Calculated properties

Within rev-vdW-DF2, Al(EtCp)I adsorbed on Al/Ir-terminated IrAl(110) (remark: some starts fell apart, so it may be short-lived) is found to have a shortest bond from adsorbate Al to surface Ir of 2.52 Å, a shortest bond from adsorbate Al to surface Al of 2.56 Å, a shortest bond from adsorbate C to surface Ir of 2.21 Å, a shortest bond from adsorbate C to surface Al of 2.33 Å, a longest C-C bond length within the adsorbate of 1.53 Å and a Al-C bond length within the adsorbate of 2.19 Å.